r2SCAN meta-GGA run on aluminum arsenide (AlAs) (F-43m, no. 216), slip by 1/2[1-10] on the (111) plane, shuffle set, free-electron concentration of 10×10²⁰ cm⁻³ (remark: not checked against measurements) finished: unstable stacking fault energy (also relaxed sideways) = 957 mJ/m², fraction of the slip at the energy's maximum (also relaxed sideways) = 0.5
RPBE on r²SCAN geometries run on tantalum carbide (TaC) (Fm-3m, no. 225), slip by 1/2[1-10] on the (110) plane, 2% biaxial compressive strain in the plane (remark: not checked against measurements) finished: unstable stacking fault energy (relaxed only along the normal) = 1505 mJ/m²
RPBE on r²SCAN geometries run on Ag3Sn (Pmmn, no. 59), slip along [100] on the (010) plane, slip between neighbouring atomic layers 2.40 Å apart, cell setting with b < c < a (remark: not checked against measurements) finished: unstable stacking fault energy (also relaxed sideways) = 197 mJ/m²
RPBE on r²SCAN geometries run on Sn (I41/amd), slip by [001] on (010) (remark: not checked against measurements) finished: unstable stacking fault energy (relaxed only along the normal) = 173 mJ/m²